Simulation summary

r2SCAN on HSE06 geometries gives the Sc–Mg complex (ScSi–MgSi) in 4H-silicon carbide (4H polytype, charge 0, spin 3/2, on the hexagonal site of Si and the quasi-cubic site of Si, about Cs symmetry, nucleus: Si with 4 C at 1.82 to 1.88 Å, 3.95 Å from the atom with the most spin, mean of 2 alike) (remark: the ground state is unsure) an integrated spin magnetization in the atom's Voronoi volume of 0.003 electrons.
PBEsol on HSE06 geometries gives a Si dangling bond (backed by three O) with added F (charge 0; 2.6 Å into the amorphous SiO2 from the interface; nearest its centre are F at 0.8 Å, Si at 0.8 Å and O at 2.0 Å) in a stack of SiO2 on Si(001) (model 4) (remark: atoms' shifts narrowly missed their lab check; one small model of the interface) an initial-state Si 2p XPS shift produced by the defect at a single atomic site 0.8 Å from its center of 0.67 eV, a mean initial-state O 1s core-electron binding energy shift (ΔCEBE) induced by the defect on 3 atoms lying 2.0 Å from its centre of 0.18 eV, an initial-state Si 2p XPS shift produced by the defect at a single atomic site 2.9 Å from its center of 0.07 eV, an initial-state O 1s XPS shift produced by the defect at a single atomic site 3.1 Å from its center of 0.00 eV, an initial-state Si 2p XPS shift produced by the defect at a single atomic site 3.2 Å from its center of 0.08 eV and a mean initial-state O 1s core-electron binding energy shift (ΔCEBE) induced by the defect on 2 atoms lying 3.4 Å from its centre of 0.04 eV.
r2SCAN predicts that cleavage fracture on (100) planes in BeSe (beryllium selenide) (#216) (cleavage between adjacent Se and Be planes spaced 1.29 Å apart) (remark: may depend on the slab's thickness) has a largest local moment μ_max in the unrelaxed, widely separated halves of 0.25 μB.
HSE06 predicts that the Li–F complex (LiGa–FO) in monoclinic gallium oxide (charge +1, spin 1, on the Ga site with 4 O at a mean 1.84 Å and the O site with 3 Ga at a mean 1.91 Å, about Cs symmetry, nucleus: Ga with 6 O at 1.93 to 2.07 Å, 2.01 Å from the atom with the most spin, mean of 2 alike) (remark: the isotropic part lacks core polarization) has a principal value of A(⁶⁹Ga) closest to zero of -28.2 MHz, a middle principal value of A(⁶⁹Ga) by magnitude of -28.4 MHz and a largest-magnitude principal value of the ⁶⁹Ga hyperfine tensor of -29.1 MHz.
HSE06-D3(BJ)//r2SCAN+rVV10 predicts that the etch step COF2(g) → COF (on 1 La and 1 O) + F (on 3 La), with the surface's La-O formed (COF2 breaking its C-F bond) on bare hexagonal La2O3(0001) (1.20 nm² cell) (remark: not checked against measurements; the path starts from an adduct; the saddle covers only a later part of the step) has an Ea (from the adsorbed state) of 0.09 eV and a relative TS energy (separated reactants = 0) of -1.95 eV.
r2SCAN+rVV10 predicts that bismuth cluster containing 6 atoms, supported on silver(111) (lowest-energy 2D structure, lying flat) has a d_min(Bi-Bi) in the cluster of 3.02 angstrom, a d_min(Ag_surf) of 2.86 angstrom, a cluster net charge from Bader analysis of 0.45 e, a Σm_Hirshfeld over the cluster atoms (spin only) of 0.0 μB and an energy to detach the cluster from the support with its shape held frozen (positive if bound) of 8.70 eV.
HISS gives oxygen interstitial in low-density a-InGaZnO4 with a density of 5.53 g cm⁻³ (per-site values, averaged) (remark: a learned potential made the glass; not checked against measurements; it may sooner change its charge at most sites; a lower hop is often missed) a lowest single-hop barrier (charge 0, the O-O bond passes to another pair of O) of 1.90 eV.
ωB97M-V/SMD//B3LYP-D4 with no outer waters predicts that [Mn(C4H4O6)(H2O)4]⁺ dissolved in water (octahedral, quintet, ligand bound by 1 alcohol O and 1 carboxyl O, protonated at alcohol O and carboxyl O; ligand, in any protonation state: L-tartrate) has a HOMO level of -10.214 eV, a LUMO energy (may be a diffuse state) of -1.171 eV, a gas-to-solution transfer energy (continuum solvent model) of -448.9 kJ/mol and a dipole moment about the center of mass of 22.11 D.
harmonic transition-state theory on RPBE//rev-vdW-DF2 gives the reaction RhCl(PF3)2* + B* → Rh(PF3)2* + BCl* on Rh(211) precovered with 11.2 B per nm² (1.78 nm² cell) (remark: the surface itself rearranges; a bond is so stretched that an adsorbate may be little more than its pieces; it may split as it lands; may be too fast, as any rise to the separated fragments isn't counted) a log10 of the forward rate constant in s⁻¹ at 200 °C, per site at unit coverages of 7.4, a log10 of the forward rate constant in s⁻¹ at 300 °C, per site at unit coverages of 8.4 and a log10 of the forward rate constant in s⁻¹ at 400 °C, per site at unit coverages of 9.1.
HSE06 ΔSCF on r2SCAN+rVV10 geometries predicts that an S atom (bonded to H and C, and to Hf of the surface; donating an H bond to O) of intact adsorbed BuSH on bare monoclinic HfO2(-111) (coverage 0.76 per nm²) (remark: not checked against measurements) has a core-level S 2p3/2 binding-energy shift (relative to S bonded to H and C in gaseous BuSH) of -0.59 eV.
r2SCAN with half a core hole gives an O atom (neighbours In at 2.04 Å (which has 5 O), In at 2.09 Å (6 O), In at 2.12 Å (5 O)) in non-crystalline In-Zn oxide of metal composition In:Zn = 2:1 (quenched sample #3, defects: none, rearranged to lower energy, broadening: 1 eV, energy calibration: measured ZnO peak) (remark: not checked against measurements; a learned potential made the glass) a cross section at the 1st of 3 maxima in the O K-edge NEXAFS spectrum of 1.13 Mb, an O K-edge XAS peak cross-section (peak 2 of 3) of 0.68 Mb and an O K-edge XANES peak cross-section (peak 3 of 3) of 0.79 Mb.
HSE06 gives a Na interstitial (Na_i) in stibnite antimony trisulfide a dNN(Na–S) at q = +1 of 2.73 angstrom.